Relaxed structures from a DFT study of Cl on C's site next to N on C's site in SiC (P63mc)

They can include metastable forms and reference structures, such as a clean host or a free molecule. Learned potentials proposed many of the starting structures, and made any amorphous part.

A periodic cell (C198ClNSi200, charge +1, net moment 1 μB), relaxed in DD-r2SCAN (15.1% exact exchange):
400
Lattice="15.3472 0 0 -7.6736 13.2911 0 0 0 20.0951" pbc="T T T"
Si 6.138 0.001 0.001
Si 9.208 0.001 0.003
Si 7.675 2.659 0.004
Si 10.743 2.659 -0.002
Si 6.141 5.318 0.001
Si 9.209 5.318 0
Si 7.675 7.975 -0.002
Si 0 10.633 -0.002
Si 3.071 10.632 0
C 0.003 -0.001 1.876
C 3.072 0.001 1.879
C 6.142 0.003 1.884
C 9.212 0.004 1.887
C 12.281 -0.001 1.88
C -1.531 2.66 1.876
C 1.542 2.66 1.876
C 4.612 2.661 1.883
C 7.681 2.66 1.89
C 10.747 2.661 1.882
C -3.068 5.322 1.878
C 0.005 5.322 1.874
C 3.077 5.32 1.879
C 6.145 5.318 1.886
C 9.213 5.318 1.886
C -4.604 7.979 1.879
C -1.532 7.981 1.874
C 1.54 7.979 1.878
C 4.61 7.976 1.883
C 7.678 7.976 1.884
C -6.138 10.635 1.881
C -3.068 10.636 1.88
C 0.003 10.636 1.881
C 3.074 10.633 1.883
C 6.143 10.633 1.882
Si 0.007 1.771 2.491
Si 3.08 1.772 2.498
Si 6.148 1.775 2.513
Si 9.217 1.776 2.517
Si 12.278 1.771 2.498
Si -1.531 4.436 2.489
Si 1.543 4.435 2.493
Si 4.612 4.433 2.508
Si 7.68 4.432 2.515
Si 10.747 4.432 2.509
Si -3.067 7.099 2.497
Si 0.004 7.099 2.493
Si 3.075 7.093 2.505
Si 6.145 7.09 2.511
Si 9.213 7.09 2.511
Si 4.608 9.748 2.51
Si 7.677 9.748 2.51
Si -4.603 9.752 2.507
Si -1.533 9.754 2.504
Si 1.538 9.751 2.506
Si -6.136 12.406 2.506
Si -3.066 12.408 2.507
Si 0.003 12.408 2.508
Si 3.072 12.405 2.508
Si 6.142 12.405 2.506
C 0.014 1.773 4.382
C 3.091 1.772 4.39
C 6.156 1.777 4.406
C 9.228 1.778 4.414
C 12.282 1.768 4.389
C -1.527 4.439 4.381
C 1.545 4.437 4.388
C 4.614 4.434 4.401
C 7.685 4.432 4.407
C 10.755 4.432 4.404
C -3.063 7.107 4.384
C 0.006 7.107 4.386
C 3.076 7.094 4.398
C 6.147 7.09 4.403
C 9.217 7.088 4.404
C 4.609 9.748 4.401
C 7.679 9.748 4.402
C -4.601 9.755 4.398
C -1.531 9.759 4.393
C 1.539 9.753 4.398
C -6.135 12.41 4.399
C -3.063 12.411 4.398
C 0.006 12.41 4.396
C 3.073 12.405 4.398
C 6.143 12.405 4.397
Si 0.002 0 5.012
Si 3.077 0 5.016
Si 6.148 0.003 5.019
Si 9.213 0.001 5.02
Si -1.533 2.653 4.959
Si 1.562 2.654 4.971
Si 4.624 2.662 5.019
Si 7.693 2.662 5.034
Si 10.764 2.662 5.035
Si -3.063 5.341 4.99
Si 0.009 5.341 4.966
Si 3.084 5.324 5.011
Si 6.151 5.318 5.025
Si 9.218 5.315 5.028
Si -4.6 7.985 5.015
Si -1.531 7.993 5.006
Si 1.544 7.985 5.012
Si 4.614 7.977 5.02
Si 7.682 7.975 5.023
Si -6.136 10.637 5.021
Si -3.066 10.641 5.016
Si 0.004 10.641 5.016
Si 3.074 10.635 5.018
Si 6.145 10.632 5.02
Si 4.605 13.285 5.015
C -0.004 0.009 6.901
C 3.074 0.008 6.901
C 6.148 0.003 6.901
C 9.211 0 6.9
C -1.521 2.659 6.854
C 1.565 2.659 6.877
C 4.626 2.661 6.905
C 7.709 2.66 6.923
C 10.805 2.667 6.947
C 0.013 5.343 6.876
C 3.083 5.324 6.902
C 6.155 5.315 6.911
C 9.228 5.307 6.917
C -3.052 5.364 6.867
C -4.597 7.989 6.9
C -1.523 7.999 6.892
C 1.542 7.983 6.901
C 4.614 7.975 6.906
C 7.685 7.971 6.908
C -6.138 10.642 6.907
C -3.066 10.644 6.901
C 0.004 10.642 6.9
C 3.072 10.633 6.904
C 6.144 10.631 6.904
C 4.602 13.286 6.898
Si 0.019 3.554 7.225
Si 1.536 0.878 7.521
Si 4.617 0.886 7.532
Si 7.682 0.884 7.54
Si 10.741 0.87 7.543
Si 13.798 0.883 7.52
Si 6.17 3.543 7.545
Si 3.103 3.555 7.524
Si 12.346 3.621 7.485
Si -1.525 6.242 7.508
Si 1.56 6.221 7.518
Si 4.626 6.206 7.536
Si 7.693 6.197 7.541
Si 10.749 6.22 7.519
Si -3.066 8.878 7.527
Si 0.009 8.879 7.528
Si 3.082 8.865 7.531
Si 6.151 8.858 7.535
Si 9.212 8.869 7.533
Si -4.602 11.525 7.536
Si -1.531 11.526 7.534
Si 1.536 11.519 7.536
Si 4.608 11.51 7.533
Si 7.672 11.524 7.534
Si 9.259 3.533 7.57
N 12.642 3.86 9.185
C 10.668 0.744 9.416
C 1.52 0.853 9.4
C 4.619 0.877 9.416
C 7.668 0.873 9.432
C 13.737 0.902 9.4
Cl 0.047 3.548 9.423
C 6.194 3.536 9.435
C 3.141 3.574 9.404
C 1.568 6.234 9.418
C 4.628 6.201 9.426
C 7.71 6.182 9.43
C 10.773 6.206 9.409
C -1.504 6.3 9.409
C 6.156 8.849 9.425
C -3.072 8.88 9.419
C 0.012 8.876 9.422
C 3.088 8.858 9.422
C 9.211 8.868 9.422
C -4.603 11.52 9.425
C -1.536 11.517 9.426
C 1.518 11.479 9.428
C 4.603 11.479 9.423
C 7.659 11.541 9.424
C 9.321 3.496 9.469
Si 15.305 0.034 10.042
Si -3.015 5.382 9.995
Si -4.602 7.985 10.042
Si 4.623 7.972 10.049
Si 7.69 7.962 10.048
Si -6.145 10.647 10.046
Si -3.076 10.645 10.048
Si 6.144 10.621 10.048
Si 4.557 13.231 10.043
Si 3.085 -0.001 10.062
Si 4.652 2.64 10.065
Si 7.721 2.64 10.067
Si 3.102 5.324 10.056
Si 6.168 5.307 10.053
Si 9.254 5.288 10.057
Si 0.016 5.629 10.14
Si 1.557 8.02 10.051
Si -1.533 8.051 10.052
Si -0.009 10.631 10.053
Si 3.065 10.621 10.05
Si 1.485 13.23 10.059
Si -1.537 13.286 10.053
Si 2.032 2.389 10.247
Si 10.732 2.412 10.229
Si 13.058 2.465 10.191
C 15.324 0.014 11.92
C 7.662 2.647 11.948
C 4.618 2.665 11.949
C 13.743 2.675 11.928
C -0.007 5.335 11.94
C 3.073 5.318 11.931
C 6.144 5.316 11.935
C 9.209 5.312 11.936
C 12.266 5.293 11.881
C -1.542 7.981 11.932
C 1.534 7.979 11.933
C 4.606 7.973 11.931
C 7.674 7.972 11.93
C 10.737 7.975 11.924
C -3.077 10.631 11.932
C -0.012 10.625 11.938
C 3.062 10.627 11.934
C 6.133 10.632 11.93
C 9.197 10.636 11.928
C -4.613 13.272 11.945
C -1.548 13.286 11.94
C 1.507 13.271 11.95
C 4.579 13.284 11.936
C 1.514 2.67 11.977
C 10.654 2.619 12.071
Si -0.043 1.784 12.537
Si -3.082 7.083 12.545
Si 9.148 1.742 12.629
Si 3.083 1.759 12.559
Si 6.133 1.768 12.576
Si 12.223 1.757 12.617
Si -1.563 4.429 12.554
Si 1.541 4.44 12.568
Si 4.615 4.429 12.57
Si 7.672 4.421 12.568
Si 10.719 4.412 12.572
Si -0.005 7.122 12.586
Si 3.074 7.093 12.564
Si 6.142 7.087 12.562
Si 9.205 7.085 12.56
Si 4.601 9.746 12.563
Si 7.668 9.745 12.559
Si -4.614 9.75 12.558
Si -1.548 9.751 12.571
Si 1.528 9.752 12.569
Si -6.153 12.407 12.559
Si -3.079 12.397 12.571
Si -0.02 12.392 12.576
Si 3.048 12.395 12.573
Si 6.121 12.404 12.56
C -0.018 1.777 14.433
C -1.542 4.431 14.441
C 1.53 4.436 14.447
C -3.076 7.08 14.436
C 9.204 7.085 14.449
C -4.612 9.745 14.447
C 7.668 9.744 14.448
C -6.152 12.407 14.448
C 6.128 12.403 14.449
C 3.068 1.768 14.455
C 6.13 1.766 14.463
C 9.177 1.75 14.501
C 12.264 1.758 14.487
C 4.601 4.43 14.456
C 7.671 4.423 14.458
C 10.741 4.426 14.458
C -0.005 7.091 14.458
C 3.066 7.089 14.45
C 6.137 7.086 14.451
C -1.544 9.743 14.455
C 1.528 9.745 14.455
C 4.599 9.745 14.451
C -3.077 12.401 14.457
C -0.014 12.395 14.463
C 3.057 12.4 14.462
Si 3.061 -0.001 15.073
Si 15.335 0.003 15.065
Si 10.724 2.648 15.087
Si 1.527 2.654 15.06
Si 4.597 2.655 15.078
Si 7.657 2.652 15.096
Si 13.802 2.656 15.075
Si -0.006 5.315 15.072
Si 3.068 5.317 15.074
Si 6.137 5.314 15.076
Si 9.204 5.314 15.076
Si 12.271 5.313 15.074
Si -1.546 7.973 15.073
Si 1.535 7.976 15.077
Si 4.603 7.974 15.073
Si 7.67 7.973 15.071
Si 10.736 7.972 15.066
Si -3.079 10.631 15.075
Si -0.009 10.627 15.08
Si 3.064 10.629 15.078
Si 6.134 10.63 15.071
Si 9.2 10.634 15.069
Si -1.544 13.286 15.083
Si 1.519 13.276 15.097
Si 4.594 13.279 15.088
C 1.529 2.658 16.947
C 15.341 0.002 16.95
C 4.601 2.658 16.96
C 7.665 2.659 16.973
C 10.735 2.656 16.966
C 13.808 2.66 16.956
C -0.004 5.316 16.952
C 3.067 5.316 16.955
C 6.137 5.316 16.959
C 9.205 5.315 16.958
C 12.275 5.315 16.955
C -1.54 7.972 16.953
C 1.533 7.973 16.957
C 4.603 7.973 16.955
C 7.672 7.973 16.954
C 10.741 7.973 16.95
C -3.074 10.631 16.957
C -0.004 10.629 16.961
C 3.066 10.629 16.96
C 6.136 10.631 16.954
C 9.205 10.633 16.952
C -4.609 13.29 16.956
C -1.54 13.289 16.964
C 1.528 13.282 16.974
C 4.599 13.285 16.966
Si 1.53 0.886 17.578
Si 4.599 0.886 17.586
Si 7.668 0.884 17.594
Si 10.738 0.882 17.591
Si 13.808 0.885 17.583
Si -0.003 3.543 17.58
Si 3.066 3.543 17.58
Si 6.134 3.545 17.593
Si 9.202 3.544 17.592
Si 12.272 3.543 17.584
Si -1.539 6.201 17.582
Si 1.533 6.202 17.581
Si 4.604 6.202 17.584
Si 7.672 6.202 17.585
Si 10.739 6.202 17.582
Si -3.074 8.86 17.582
Si -0.004 8.859 17.583
Si 3.069 8.859 17.585
Si 6.138 8.86 17.583
Si 9.206 8.861 17.58
Si -4.609 11.519 17.583
Si -1.539 11.517 17.587
Si 1.532 11.513 17.593
Si 4.602 11.514 17.588
Si 7.67 11.519 17.579
C 1.534 0.887 19.469
C 4.603 0.887 19.475
C 7.673 0.887 19.482
C 10.743 0.886 19.479
C 13.812 0.887 19.471
C 0.001 3.545 19.469
C 3.07 3.545 19.471
C 6.139 3.546 19.48
C 9.208 3.546 19.479
C 12.277 3.546 19.473
C -1.535 6.204 19.47
C 1.536 6.203 19.47
C 4.606 6.203 19.473
C 7.675 6.203 19.475
C 10.742 6.204 19.472
C -3.071 8.862 19.471
C 0 8.861 19.471
C 3.071 8.86 19.474
C 6.14 8.861 19.473
C 9.208 8.862 19.47
C -4.605 11.519 19.472
C -1.535 11.519 19.476
C 1.535 11.517 19.48
C 4.604 11.517 19.476
C 7.673 11.519 19.469
Si 0 -0.001 20.087
Si 3.069 0 20.089
Si -1.535 2.659 20.086
Si 1.537 2.659 20.085
Si 4.606 2.659 20.093
Si -3.071 5.319 20.088
Si 0.002 5.319 20.085
Si 3.072 5.318 20.088
Si -4.606 7.977 20.09
Si -1.535 7.977 20.087
Si 1.537 7.976 20.089
Si 4.607 7.975 20.093
Si -6.139 10.634 20.09
Si -3.071 10.634 20.091
Si 6.14 10.632 20.093
Si 4.604 13.29 20.092

A periodic cell (C198ClNSi200), relaxed in DD-r2SCAN (15.1% exact exchange):
400
Lattice="15.3472 0 0 -7.6736 13.2911 0 0 0 20.0951" pbc="T T T"
Si 6.138 0.001 0
Si 9.209 0.001 0.003
Si 7.674 2.66 0.005
Si 10.743 2.66 -0.001
Si 6.141 5.317 0.001
Si 9.209 5.318 0.001
Si 7.675 7.976 -0.001
Si 0 10.633 -0.001
Si 3.071 10.632 0
C 0.002 0 1.876
C 3.071 0.002 1.878
C 6.142 0.004 1.884
C 9.212 0.004 1.887
C 12.28 0 1.88
C -1.532 2.66 1.876
C 1.541 2.661 1.875
C 4.611 2.661 1.882
C 7.681 2.661 1.89
C 10.747 2.661 1.883
C -3.068 5.322 1.878
C 0.005 5.322 1.874
C 3.076 5.32 1.878
C 6.145 5.319 1.886
C 9.213 5.319 1.886
C -4.604 7.98 1.88
C -1.532 7.981 1.875
C 1.54 7.979 1.877
C 4.61 7.976 1.882
C 7.678 7.976 1.884
C -6.138 10.636 1.881
C -3.069 10.637 1.88
C 0.003 10.636 1.881
C 3.073 10.634 1.883
C 6.143 10.633 1.882
Si 0.007 1.772 2.492
Si 3.079 1.773 2.5
Si 6.147 1.776 2.514
Si 9.216 1.776 2.518
Si 12.279 1.771 2.5
Si -1.531 4.436 2.491
Si 1.542 4.435 2.494
Si 4.611 4.433 2.51
Si 7.679 4.432 2.517
Si 10.747 4.432 2.51
Si -3.067 7.099 2.499
Si 0.004 7.098 2.495
Si 3.075 7.093 2.505
Si 6.144 7.09 2.513
Si 9.212 7.09 2.513
Si 4.608 9.748 2.511
Si 7.677 9.748 2.512
Si -4.603 9.752 2.509
Si -1.533 9.754 2.505
Si 1.538 9.751 2.507
Si -6.136 12.407 2.507
Si -3.067 12.409 2.508
Si 0.003 12.408 2.509
Si 3.072 12.406 2.509
Si 6.142 12.405 2.506
C 0.012 1.774 4.381
C 3.089 1.773 4.39
C 6.155 1.778 4.405
C 9.226 1.779 4.415
C 12.282 1.769 4.39
C -1.528 4.44 4.382
C 1.544 4.438 4.387
C 4.614 4.434 4.401
C 7.684 4.432 4.408
C 10.754 4.433 4.404
C -3.063 7.108 4.385
C 0.005 7.107 4.386
C 3.075 7.095 4.396
C 6.146 7.09 4.404
C 9.216 7.089 4.405
C 4.609 9.749 4.401
C 7.679 9.748 4.403
C -4.602 9.756 4.399
C -1.532 9.76 4.394
C 1.539 9.753 4.397
C -6.135 12.411 4.398
C -3.064 12.412 4.397
C 0.007 12.41 4.394
C 3.072 12.405 4.397
C 6.142 12.405 4.395
Si 0.001 0 5.013
Si 3.076 0.002 5.021
Si 6.148 0.003 5.019
Si 9.213 0.001 5.022
Si -1.532 2.654 4.965
Si 1.56 2.655 4.979
Si 4.622 2.662 5.025
Si 7.69 2.662 5.038
Si 10.763 2.663 5.038
Si -3.063 5.341 4.993
Si 0.008 5.341 4.971
Si 3.082 5.325 5.013
Si 6.15 5.318 5.029
Si 9.217 5.315 5.03
Si -4.601 7.986 5.017
Si -1.532 7.994 5.008
Si 1.544 7.986 5.014
Si 4.613 7.977 5.022
Si 7.681 7.975 5.026
Si -6.136 10.64 5.025
Si -3.067 10.644 5.021
Si 0.004 10.642 5.017
Si 3.074 10.635 5.02
Si 6.144 10.633 5.022
Si 4.605 13.286 5.016
C 3.073 0.011 6.9
C 6.15 0.002 6.895
C 9.211 0 6.9
C 15.34 0.009 6.896
C -1.522 2.661 6.856
C 1.561 2.661 6.876
C 4.623 2.661 6.905
C 7.706 2.66 6.924
C 10.802 2.667 6.947
C 0.011 5.345 6.876
C 3.082 5.326 6.897
C 6.154 5.313 6.912
C 9.226 5.308 6.917
C -3.054 5.365 6.867
C -4.599 7.99 6.901
C -1.525 8 6.892
C 1.541 7.984 6.901
C 4.613 7.975 6.906
C 7.684 7.972 6.909
C -6.137 10.644 6.908
C -3.067 10.647 6.903
C 0.004 10.642 6.9
C 3.072 10.634 6.904
C 6.144 10.632 6.904
C 4.602 13.287 6.898
Si 0.019 3.557 7.247
Si 1.532 0.88 7.53
Si 4.62 0.884 7.535
Si 7.68 0.884 7.543
Si 10.741 0.87 7.545
Si 13.799 0.885 7.522
Si 3.099 3.558 7.533
Si 12.345 3.622 7.487
Si -1.526 6.243 7.51
Si 1.56 6.22 7.52
Si 4.623 6.204 7.539
Si 7.69 6.196 7.544
Si 10.747 6.221 7.521
Si -3.067 8.881 7.53
Si 0.008 8.879 7.53
Si 3.082 8.865 7.533
Si 6.15 8.859 7.537
Si 9.211 8.872 7.536
Si -4.602 11.532 7.55
Si -1.531 11.527 7.537
Si 1.536 11.519 7.539
Si 4.608 11.511 7.535
Si 7.672 11.527 7.537
Si 6.164 3.54 7.558
Si 9.256 3.533 7.573
N 12.632 3.862 9.185
C 10.669 0.744 9.416
C 1.502 0.849 9.389
C 4.641 0.864 9.404
C 7.673 0.872 9.433
C 13.734 0.903 9.4
C 6.183 3.528 9.442
Cl 0.047 3.556 9.423
C 3.133 3.59 9.395
C 1.565 6.237 9.419
C 4.626 6.202 9.427
C 7.707 6.181 9.431
C 10.77 6.208 9.409
C -1.508 6.304 9.409
C 6.155 8.85 9.426
C -3.073 8.883 9.42
C 0.012 8.876 9.423
C 3.087 8.858 9.423
C 9.21 8.871 9.424
C -4.602 11.533 9.433
C -1.533 11.514 9.427
C 1.519 11.479 9.429
C 4.603 11.479 9.424
C 7.657 11.541 9.424
C 9.317 3.497 9.469
Si 15.31 0.04 10.039
Si -3.017 5.384 9.994
Si -4.603 7.989 10.042
Si 4.623 7.969 10.05
Si 7.689 7.963 10.048
Si 6.146 10.622 10.048
Si -6.139 10.657 10.046
Si -3.081 10.652 10.049
Si 4.558 13.234 10.043
Si 3.085 0.053 10.087
Si 4.606 2.614 10.089
Si 7.712 2.641 10.067
Si 3.098 5.317 10.053
Si 6.162 5.297 10.053
Si 9.25 5.288 10.057
Si 0.013 5.62 10.134
Si 1.555 8.016 10.052
Si -1.534 8.052 10.052
Si -0.01 10.63 10.054
Si 3.065 10.62 10.051
Si 1.486 13.232 10.06
Si -1.533 13.284 10.052
Si 10.73 2.414 10.228
Si 13.06 2.468 10.19
Si 2.137 2.326 10.298
C 15.326 0.015 11.921
C 7.668 2.645 11.95
C 13.737 2.675 11.929
C -0.009 5.34 11.938
C 3.072 5.316 11.932
C 6.145 5.319 11.936
C 9.209 5.312 11.937
C 12.265 5.294 11.881
C -1.542 7.981 11.932
C 1.535 7.98 11.934
C 4.605 7.973 11.932
C 7.674 7.972 11.931
C 10.737 7.975 11.925
C -3.072 10.626 11.933
C -0.01 10.624 11.939
C 3.063 10.626 11.935
C 6.133 10.632 11.931
C 9.194 10.633 11.929
C -1.545 13.284 11.942
C 4.579 13.283 11.937
C 1.491 2.684 11.987
C 4.646 2.675 11.969
C -4.607 13.241 11.966
C 1.509 13.27 11.951
C 10.655 2.619 12.072
Si -0.04 1.792 12.534
Si 3.085 1.757 12.493
Si -3.082 7.084 12.543
Si 9.151 1.742 12.626
Si 6.138 1.771 12.58
Si 12.224 1.758 12.614
Si -1.559 4.428 12.55
Si 1.535 4.434 12.565
Si 4.619 4.426 12.572
Si 7.669 4.419 12.566
Si 10.719 4.412 12.57
Si -0.005 7.119 12.581
Si 3.073 7.088 12.562
Si 6.142 7.086 12.559
Si 9.205 7.085 12.558
Si -1.547 9.75 12.568
Si 4.601 9.745 12.562
Si 7.669 9.745 12.557
Si -4.613 9.754 12.556
Si 1.529 9.75 12.568
Si -6.149 12.404 12.562
Si -3.079 12.391 12.576
Si -0.02 12.392 12.575
Si 3.049 12.394 12.573
Si 6.125 12.406 12.558
C -0.02 1.775 14.435
C 3.07 1.766 14.437
C -1.542 4.431 14.44
C 1.53 4.438 14.449
C -3.076 7.08 14.436
C 9.204 7.085 14.449
C -4.611 9.746 14.448
C 7.668 9.744 14.448
C 6.128 12.402 14.45
C 9.179 1.75 14.501
C 6.134 1.762 14.469
C 12.264 1.758 14.487
C 4.6 4.432 14.459
C 7.671 4.422 14.458
C 10.741 4.426 14.458
C -0.005 7.091 14.456
C 3.067 7.089 14.451
C 6.137 7.086 14.451
C -1.543 9.742 14.456
C 1.529 9.744 14.456
C 4.599 9.744 14.452
C -6.154 12.406 14.452
C -3.072 12.399 14.464
C -0.012 12.393 14.465
C 3.058 12.399 14.463
Si 1.535 2.65 15.047
Si 3.063 0.006 15.063
Si 15.336 0.004 15.064
Si 4.591 2.649 15.068
Si 10.725 2.648 15.085
Si 7.657 2.651 15.095
Si 13.804 2.654 15.073
Si -0.004 5.313 15.069
Si 3.067 5.316 15.073
Si 6.136 5.313 15.075
Si 9.203 5.313 15.074
Si 12.272 5.313 15.072
Si -1.545 7.973 15.071
Si 1.535 7.975 15.075
Si 4.603 7.973 15.071
Si 7.67 7.973 15.069
Si 10.737 7.973 15.064
Si -3.077 10.632 15.075
Si -0.009 10.627 15.079
Si 3.065 10.628 15.076
Si 6.135 10.631 15.069
Si 9.201 10.636 15.068
Si -1.542 13.285 15.084
Si 1.519 13.275 15.096
Si 4.595 13.279 15.086
C 1.53 2.658 16.943
C 15.341 0.002 16.952
C 4.601 2.658 16.958
C 7.666 2.659 16.974
C 10.735 2.657 16.967
C 13.808 2.66 16.956
C -0.004 5.316 16.952
C 3.067 5.317 16.957
C 6.138 5.316 16.96
C 9.205 5.315 16.958
C 12.275 5.315 16.955
C -1.54 7.972 16.954
C 1.533 7.973 16.956
C 4.603 7.973 16.955
C 7.672 7.973 16.954
C 10.741 7.973 16.951
C -3.074 10.63 16.959
C -0.004 10.629 16.962
C 3.066 10.629 16.96
C 6.136 10.631 16.954
C 9.205 10.632 16.953
C -4.609 13.289 16.954
C -1.538 13.288 16.967
C 1.529 13.282 16.974
C 4.599 13.285 16.966
Si 1.532 0.887 17.575
Si 4.599 0.886 17.583
Si 7.668 0.884 17.594
Si 10.738 0.882 17.591
Si 13.809 0.885 17.582
Si -0.001 3.542 17.576
Si 3.066 3.541 17.577
Si 6.132 3.544 17.59
Si 9.202 3.544 17.591
Si 12.273 3.543 17.584
Si -1.538 6.201 17.581
Si 1.533 6.201 17.58
Si 4.603 6.201 17.583
Si 7.672 6.202 17.585
Si 10.74 6.202 17.581
Si -3.074 8.86 17.582
Si -0.003 8.858 17.582
Si 3.069 8.858 17.584
Si 6.138 8.86 17.582
Si 9.206 8.861 17.579
Si -4.608 11.52 17.581
Si -1.539 11.517 17.588
Si 1.532 11.513 17.593
Si 4.602 11.514 17.587
Si 7.671 11.52 17.578
C 1.534 0.887 19.468
C 4.603 0.887 19.475
C 7.673 0.887 19.482
C 10.743 0.886 19.479
C 13.812 0.887 19.472
C 0.001 3.545 19.469
C 3.07 3.545 19.47
C 6.139 3.546 19.48
C 9.208 3.546 19.48
C 12.277 3.546 19.473
C -1.535 6.204 19.47
C 1.536 6.203 19.47
C 4.607 6.203 19.474
C 7.675 6.203 19.476
C 10.742 6.204 19.472
C -3.071 8.861 19.471
C 0 8.86 19.471
C 3.071 8.86 19.474
C 6.14 8.861 19.473
C 9.208 8.862 19.471
C -4.605 11.519 19.472
C -1.535 11.519 19.477
C 1.535 11.517 19.481
C 4.605 11.517 19.476
C 7.673 11.519 19.47
Si 0.001 0 20.087
Si 3.069 0.001 20.089
Si 12.278 -0.001 20.092
Si -1.534 2.659 20.086
Si 1.537 2.659 20.085
Si 4.605 2.659 20.092
Si -3.071 5.319 20.089
Si 0.001 5.318 20.085
Si 3.072 5.317 20.088
Si -4.606 7.977 20.091
Si -1.535 7.977 20.087
Si 1.536 7.976 20.089
Si 4.607 7.975 20.093
Si -6.139 10.634 20.09
Si -3.071 10.634 20.091
Si 6.141 10.632 20.093
